DFT results

formula, symmetry, case, functional, remark, result
NiPd2, Immm, -, DFT-r2SCAN, -, Ni 3d partial density of states at the Fermi level per eV per Ni atom 0.90; Pd 4d partial density of states at the Fermi level per eV per Pd atom 0.59
orthorhombic Ca₃SiO, Imma, "nitrogen substitutional on oxygen, in the growth that favours it most", r2SCAN with HSE06 band edges, "Its formation energy is below zero at every Fermi level, so either the crystal takes up this defect in bulk, or a competing phase that would limit it isn't listed", "formation energy (charge 0, Fermi level at VBM) -0.14 eV; formation energy (charge -1, Fermi level at VBM) -0.14 eV"
CuTaS3, Pnma, -, r2SCAN + SOC, "The undoped crystal's own electrons and holes change the coefficient by 10 μV/K or more up to 10¹⁹ per cm³ at 600 K and up to 10²⁰ at 900 K, and the second set's often at heavier doping and lower temperature too. Those values, of which some even have their sign reversed, hang on the gap, and on giving electrons and holes the same relaxation time. r2SCAN usually makes a gap too narrow", undoped Seebeck coefficient at 900 K -28 μV K⁻¹
hexagonal Na₅V₃Cl₁₂, P6̄2m, -, DFT-r2SCAN, -, Curie temperature 20 K; magnon band width 36 meV; spin wave stiffness D 13 meV Å²; exchange constant A 0.09 pJ/m
triclinic Rb₂CaPd₃F₁₂, P1̄, -, DFT-r2SCAN, -, effective mass of holes at 19° to the ac-plane normal 3.0 mₑ; valence-band hole effective mass at an angle of 6° to c 12 mₑ
hexagonal antiperovskite Ba₃SbN, -, hydrogen interstitial defect, r2SCAN+rVV10 with HSE06 band edges, -, (+/-) charge transition level below the CBM 0.16 eV
monoclinic AgGeSiP₃, Cm, hydrogen interstitial defect, DFT-HSE06, further charges may be stable, (+/-) charge transition level above the VBM 0.22 eV; (+/-) charge transition level below the CBM 0.09 eV
orthorhombic Y₃RuPt₂In₂Sn, Amm2, -, DFT-r2SCAN, -, η of the EFG at Ru 0.05; electric field gradient (EFG) Vzz at platinum nuclei 41.3 ×10²¹ V/m²; η of the EFG at Pt 0.09